| formula | symmetry | system | theory | remark | result |
|---|---|---|---|---|---|
| Ge(001)-(2×1):Cl surface, apart from the reacting sites | - | reaction Si2H6(g) → SiH3* + SiH3* (dissociative adsorption) at the two atoms of one dimer (bare Ge and bare Ge), 2.56 nm² cell | transition-state theory on HSE06-D3(BJ)//r2SCAN+rVV10 | r2SCAN+rVV10 missed its lab check on barriers; the saddle may be that of another motion | log10 k (s⁻¹) for barrier crossing from the adsorbed state, 300 °C 8.4; log10 k (s⁻¹) for barrier crossing from the adsorbed state, 400 °C 9.1; log10 k (s⁻¹) for barrier crossing from the adsorbed state, 500 °C 9.6 |
| gas-phase dissociative ionization e⁻ + BMe2(NMe2) → BMe(NMe2) + CH3⁺ + 2 e⁻ | - | - | PBE0-D3(BJ)//ωB97X-D3(BJ) | not checked against measurements | 0 K thermochemical threshold energy 14.19 eV |
| Cl-terminated Si₀.₅Ge₀.₅(100)-(2×1) surface with one Cl per dimer atom | - | etch step (*Ge)2GeCl2 + Cl2(g) → (*Ge)GeCl3 + *GeCl (Cl2 breaking the Ge-Ge back bond; once the site has reacted with 1 Cl2), at a site where one Ge atom starts bonded to Cl at 2.14, Cl at 2.25, Ge at 2.43, Ge at 2.53 Å, 1.22 nm² cell | ωB97M-V//r2SCAN+rVV10 with a CCSD(T) cluster correction | not checked against measurements; includes the strain of a crowded layer; one random arrangement of the alloy | adsorption energy of the unreacted molecule (negative = exothermic) -0.18 eV; reaction energy relative to the separated reactants -2.29 eV |
| the aqueous cleavage of the Ga-As bond of Ga(OH)2(H2O)-AsH2 (a cluster model of GaAs) by OH⁻ | - | 2 further explicit waters, etchant at 1 mol/L, an alternative to the lowest path found, hydrolysis | LC-ωPBE-D3(BJ)/SMD//B3LYP-D4 | this method missed its lab check; the metal has fewer neighbors than in many solids, so may react far more easily than its film; the metal may hold too few waters; ωB97M-V's barriers on metals are below measured ones | Gibbs energy of activation at 25 °C taken as the largest increase from the reactants or any preceding minimum 103.9 kJ mol⁻¹ |
| (2×2) phase of fcc-site O on Ir(111) at 1/4 ML coverage | - | surface Ir atom (bonded to 9 Ir, and to Si of the adsorbate; 1.2 Å below the adsorbate-free surface's top heavy atom) beside reacted SiHCl3 (split into Cl2Si (on Ir and O), H (on O) and Cl (on Ir)), coverage 0.98 per nm² | r2SCAN ΔSCF on r2SCAN+rVV10 geometries | its lab check passed, but had no case like this; other products may be lower | Ir 4f7/2 core-level binding energy relative to EF (calibrated against one experimental peak) 60.61 eV; binding energy offset of the iridium 4f7/2 photoemission peak from the substrate's own peak -0.20 eV; Ir 4f7/2 initial-state shift vs. the substrate line -0.40 eV; Ir 4f7/2 XPS shift due to final-state effects, measured from the substrate's own peak 0.20 eV |
| gas-phase reaction HfCl4 + Si(O)(OSiH3)2 → Hf(OSiCl(OSiH3)2)Cl3 | - | second reactant: a molecular model of a silanone, which is an Si=O; surface modeled: silica | ωB97X-D3(BJ) | - | bond length r(Hf–Cl) (reactant 1, reacting bond) 2.31 angstrom; Mayer bond index for the Hf-Cl bond that reacts in the first reactant 1.17; Hirshfeld charge of Hf in the first reactant 0.66 e |
| a-InGaZnO (In:Ga:Zn = 5:1:3) | - | 96 O atoms, defect-free, quenched sample 4 | LAK on r2SCAN geometries | such values missed their lab check; a learned potential made the glass | ¹⁷O C_Q magnitude averaged over all sites 2.88 MHz; mean absolute ¹⁷O C_Q of the 28 OM3 sites (M = metal) 4.48 MHz; mean absolute ¹⁷O C_Q of the 68 OM4 sites (M = metal) 2.22 MHz |
| gas-phase dissociative ionization e⁻ + FeCp → Fe⁺ + Cp + 2 e⁻ | - | - | PBE0-D3(BJ)//ωB97X-D3(BJ) | not checked against measurements; a ground state's spin is unsure | 0 K thermochemical threshold energy 10.34 eV |
| a-InGaZnO (In:Ga:Zn = 1:4:1) | - | O atom (bonded to 1 In, 1 Ga and 2 Zn at 1.84 to 2.14 Å), defect-free, quenched sample 2 | r2SCAN with semicore states | such values missed their lab check; a learned potential made the glass | ¹⁷O C_Q 3.13 MHz |
| reaction AlH3(N(CH3)3)* → AlH3* + N(CH3)3* on Al/Sc-terminated Al3Sc(111) precovered with 10.3 Sc per nm² | - | 1.16 nm² cell | rev-vdW-DF2 | further bonds break past the saddle | stretched Al-N bond length in the TS geometry (bond breaking) 2.82 angstrom; ν_imag of the transition state (magnitude, slab frozen) 122 cm^-1; net Bader charge on the adsorbate in the activated complex -1.95 e; ΔZPE‡ (forward) -0.09 eV |
| F⁺ fragment ion production via e⁻ + WHF₅ → WHF₄ + F⁺ + 2e⁻ in the gas phase | - | - | PBE0-D3(BJ)//ωB97X-D3(BJ) | not checked against measurements | 0 K thermochemical threshold energy 21.73 eV |
| InF₃ (011̄2) | - | reaction In* + 3 F* + HCl(g) → In vacancy + InF2Cl(g) + HF(g) at a top In atom (originally bonded to 6 F), 1.17 nm² cell | r2SCAN+rVV10 | this method missed its lab check on which materials etch | overall reaction energy per atom removed 4.43 eV |
| O_i point defect near the interface of a-HfO₂ on a-InGaZnO₄ | - | 0.5 Å into the amorphous HfO2 from interface 1, bonded to 1 Hf + 1 O + 1 Zn at charge 0, bonded to 1 Hf + 1 In + 1 Zn at charge -2 | HISS | one site in one model; a metastable level in HSE06; its depth differs with its charge; the same calculation in HSE06 missed its lab check | thermodynamic transition level ε(0/-1) relative to the valence band maximum of amorphous InGaZnO₄ 3.09 eV |
| water-induced Ti–N bond breaking at an oxidized titanium nitride surface under aqueous conditions (cluster model: Ti(OH)₃-NHTi(OH)₃) | - | 3 further explicit waters, in pure water, hydrolysis | ωB97M-V/SMD//B3LYP-D4 | this method missed its lab check; the change with temperature is unreliable; the metal has fewer neighbors than in many solids, so may react far more easily than its film; the metal may hold too few waters; ωB97M-V's barriers on metals are below measured ones; forms with a further bridge, which can be much lower, were left out | Gibbs energy of activation at 80 °C taken as the largest increase from the reactants or any preceding minimum 17.6 kJ mol⁻¹; per-bond log10 TST rate (rate in s⁻¹) in water alone at T = 80 °C 10.3; Gibbs energy of activation at 160 °C taken as the largest increase from the reactants or any preceding minimum 25.4 kJ mol⁻¹; per-bond log10 TST rate (rate in s⁻¹) in water alone at T = 160 °C 9.9 |
| CCHO(ads) on Ru(0001) | - | - | optB88-vdW//rev-vdW-DF2 | the same calculation in rev-vdW-DF2 missed its lab check | formation energy taking CH₄(g), H₂O(g) and H₂(g) as reference states 2.31 eV |
| Mo2 N1 | I4₁/amd, tetragonal | randomly distributed Si_Mo substitutional defects, 12.0 per 100 lattice sites, or 18% of the Mo sites, atoms at rest, averaged over directions | r2SCAN + Kubo-Greenwood on PBEsol geometries | not checked against measurements; the perfect host distorts too; even the perfect host changes shape in PBEsol, so it may not keep this structure; a cell changed shape, which a film might not allow | residual electrical resistivity 147 μΩ·cm; concentration-normalised residual resistivity of the defects 12 μΩ cm per % of sites |